Simulation summary

Formula; Symmetry; System; Theory; Remark; Result
In_3 cluster on the clean Ti-terminated TiN(111) surface; -; lowest-energy isomer identified, without surface reaction; r²SCAN+rVV10; "this method missed its lab check; the slab's magnetism may be an artefact"; "island binding energy per atom with respect to well-separated adatoms (> 0 if bound) 0.20 eV; average binding energy per atom of the supported cluster, free-atom reference (positive = bound) 3.47 eV"
single Ru adatom at an A step (with a square microfacet), with Sb in every third site of its edge, of Ru(0001); -; -; r²SCAN+rVV10; "this method missed its lab check on barriers; the adatom is metastable, as it's lower once it enters or rearranges the surface; the program warned about an electronic state; functionals disagree on its spin; the slab's magnetism may be an artefact; the added element's arrangement is assumed"; "terrace hopping barrier, upper terrace 0.467 eV; ESB for a descending hop (descent transition state relative to terrace transition state) 0.522 eV; ΔE_ES for the exchange mechanism, E_TS(descent) − E_TS(terrace) 0.124 eV"
tetragonal O₃SrTi; -; Sr-site vacancy (VSr), in the q = -2 charge state; r2SCAN meta-GGA; -; "Bader charge on a single O atom at 2.7 Å from the defect centre -1.26 e; average Bader charge of 5 O atoms 2.8 Å from the defect center -1.26 e; average Bader charge of 6 O atoms 2.9 Å from the defect center -1.27 e; average Bader charge of 4 Ti atoms 3.3 Å from the defect center 2.29 e; average Bader charge of 6 Sr atoms 3.9 Å from the defect center 1.62 e; Bader charge on a single O atom at 4.7 Å from the defect centre -1.32 e"
near-interfacial O_i defect in an a-Al₂O₃/a-InGaZn₄O₇ stack; -; interface 2, 1.4 Å inside the a-Al₂O₃, the +1 charge state binding to 2 Al and 1 In, the -2 state to 2 Al and 1 In; r2SCAN meta-GGA; "one site in one model; the glass itself may hold the carrier; the defect moves or rebonds away from this site; its depth differs with its charge; the same calculation in HSE06 missed its lab check"; ε(0/-2) − E_VBM, a-InGaZn₄O₇ 0.55 eV
a-HfO₂ (6.7 OH/nm²); -; "reaction [C5H7O2]* + Hf(MeCp)2Me(OMe) → Me* + [C5H7O2]Hf(MeCp)2(OMe)* (Hf(MeCp)2Me(OMe) = methoxo(methyl)bis(methylcyclopentadienyl)hafnium) at a full inhibitor layer of acetylacetone (enol) (bound by Hacac + OH* → C5H7O2* + H2O; 3.3 per nm²), 1.19 nm² periodic slab model"; r²SCAN+rVV10; "an unconfirmed saddle; one patch of a glass that a learned potential made"; "Bader charge of the reacting O atom at the transition state -1.28 e; Bader charge of the reacting C atom at the transition state -0.56 e"
interstitial H near the interface of amorphous HfO2 on amorphous In2O3; -; 0.9 Å into the amorphous HfO2 from interface 2, bonded to 1 O at charge +1, bonded to 2 In at charge -1; HSE06 hybrid DFT; "one site in one model; one charge is only metastable; not converged with the cell's size; this method missed its lab check; includes rebonding"; offset ΔQ of the potential energy minima in the configuration coordinate diagram, +1/-1 16.2 amu^½ Å
a single Cu adatom on Cu(100) with Zn in a quarter of its top layer; -; -; r²SCAN+rVV10; the added element's arrangement is assumed; energy change upon incorporation by exchange with a surface atom -0.282 eV
alpha-Al₂O₃; R3̄c; Sn substituting for Al (SnAl), at the chemical-potential limit giving the lowest formation energy, Δμ(Sn) = 0 eV, Δμ(Al) = -4.06 eV (elemental references); r²SCAN with HSE06 band edges; not checked against measurements; "formation energy at the VBM for charge state +1 -2.22 eV; formation energy at the VBM for charge state 0 3.74 eV; formation energy at the VBM for charge state -1 9.59 eV; formation energy with the Fermi level at midgap 1.83 eV"
α-quartz O₂Si; P3₂21; Mg-C pair (MgSi–CO), charge +1, C1 symmetry, local vibrational mode: the only one, mainly a stretch of O-C; PBEsol at r²SCAN's lattice; "its lab check passed, but had no case like this; may lie within the host's longitudinal optical band"; harmonic mode frequency ω (72-site supercell, Brillouin zone sampled at one point) 1283 cm-1
(111)-plane intrinsic stacking fault in a random Ga₀.₅In₀.₅As solid solution with the zinc blende structure; -; segregation not included; r2SCAN meta-GGA; this method missed its lab check; fault energy per unit area 36.2 mJ/m²
Al₂SiO₅ glass; -; one He atom, at one supercell's bottleneck, ringed by 2 Al, 3 Si and 5 O atoms and centred 1.67 Å from the nearest atom of the empty host, with a closest He–O contact of 2.08 Å; PBE0-D3(BJ) on r²SCAN+rVV10 geometries; "not checked against measurements; a learned potential made the glass"; "E_a for permeation (highest transition state on the easiest route through the glass vs. the free gas) 0.92 eV; diffusion barrier (highest point on the lowest-barrier path through the glass, relative to the lowest-energy site) 0.86 eV"
H at an interstitial site in low-density amorphous InGaZnO₄, ρ = 4.75 g cm⁻³; -; 168-atom supercell, sample 8; HSE06 (relaxed in HSE06); "a learned potential made the glass; not checked against measurements; the RPA puts such levels lower in energy"; "+1/-1 charge-state transition level measured downward from the CBM (each charge at its preferred site, non-hydride configurations excluded at -1) -0.77 eV; thermodynamic (+1/-1) level measured downwards from the conduction band minimum, with the site optimized separately for each charge state -0.40 eV"